DFT results

compound & system & method & remark & result \\
\hline
one P atom replacing one Al atom 5.4 Å under the Al-terminated (110) face of Al₃Ti & - & r2SCAN+rVV10 on rescaled rev-vdW-DF2 geometries & the same calculation in rev-vdW-DF2 missed its lab check on pure metals & substitution energy (P taken from gaseous PH3 minus 3/2 H2, Al returned to solid Al) -0.43 eV \\
Sn_W defect 1.5 Å below the W(100) surface & - & r2SCAN+rVV10 on rescaled rev-vdW-DF2 geometries & the same calculation in rev-vdW-DF2 missed its lab check on pure metals & substitution energy (Sn taken from solid α-Sn, W returned to solid W) 1.42 eV; segregation energy (from the like site 4.6 Å deep, negative if this site is favored) -0.70 eV \\
Mg in place of one Rh atom 0.8 Å below the Si-terminated MnP-type RhSi(011) surface & axes b < a < c, Mg relaxes off the site & rev-vdW-DF2 & this method missed its lab check on pure metals & substitution energy (Mg taken from solid Mg, Rh returned to solid Rh) 1.08 eV; segregation energy (from the like site 3.3 Å deep, negative if this site is favored) -0.58 eV \\
As_Sc in Al₃Sc(111) (Al/Sc-terminated, site depth 2.6 Å) & As does not stay on-site when relaxed & RPBE on rescaled rev-vdW-DF2 geometries & the same calculation in rev-vdW-DF2 missed its lab check on pure metals & substitution energy (As taken from gaseous AsH3 minus 3/2 H2, Sc returned to solid Sc) 1.82 eV; segregation energy (from the like site 4.9 Å deep, negative if this site is favored) -0.65 eV \\
F substituting for one Al atom at a depth of 4.7 Å in Al-terminated θ-CuAl₂(001) & F does not stay on-site when relaxed & rev-vdW-DF2 & this method missed its lab check on pure metals & substitution energy (F taken from gaseous HF minus ½ H2, Al returned to solid Al) 0.24 eV \\
F_Ti point defect 4.2 Å beneath the Al-terminated (110) surface of γ-TiAl & (hkl) based on the 4-atom cell, F displaced from the site after relaxation & r2SCAN+rVV10 on rescaled rev-vdW-DF2 geometries & the same calculation in rev-vdW-DF2 missed its lab check on pure metals; the slab may have a lower magnetic state & substitution energy (F taken from gaseous HF minus ½ H2, Ti returned to solid Ti) 1.64 eV \\
As in place of one Ta atom 1.3 Å below the Al-terminated Al3Ta(110) surface & As relaxes off the site & rev-vdW-DF2 & this method missed its lab check on pure metals & substitution energy (As taken from gaseous AsH3 minus 3/2 H2, Ta returned to solid Ta) 0.73 eV; segregation energy (from the like site 4.0 Å deep, negative if this site is favored) -0.54 eV \\
single Rh-for-Ni substitution 0.5 Å under the mixed Ni–Si termination of NiSi(111) & lattice constants ordered b < a < c & RPBE on rescaled rev-vdW-DF2 geometries & the same calculation in rev-vdW-DF2 missed its lab check on pure metals & substitution energy (Rh taken from solid Rh, Ni returned to ferromagnetic solid Ni) -0.47 eV; segregation energy (from the like site 4.0 Å deep, negative if this site is favored) 0.05 eV \\